Crystal & Case & Functional & Remark & Result \\
\hline
the reaction CF3C(O)O* → CF2C(O)O* + F* on Ru(0001) & - & harmonic transition-state theory on optB88-vdW//rev-vdW-DF2 & the same calculation in rev-vdW-DF2 missed its lab check on barriers & log10(kf/s⁻¹) at 200 °C 3.1; log10(kf/s⁻¹) at 300 °C 4.9; log10(kf/s⁻¹) at 400 °C 6.1; log₁₀(k_−1/s⁻¹), reverse step, per site with θ = 1 for each reacting adsorbate, T = 300 °C 1.2 \\
the reaction CN* → C* + N* on Mo(110) precovered with 10.7 O per nm² & 1.12 nm² cell & harmonic transition-state theory on optB88-vdW//rev-vdW-DF2 & the same calculation in rev-vdW-DF2 missed its lab check on clean surfaces' barriers; the layer has a lower arrangement that the search missed; the barrier may be far too high, as the path may not begin at the reactant's lowest pose; the surface itself rearranges; the layer rearranges into a higher form than its reference, and a lower one may exist & log10(kf/s⁻¹) at 200 °C -2.4; log10(kf/s⁻¹) at 300 °C 0.3; log10(kf/s⁻¹) at 400 °C 2.2 \\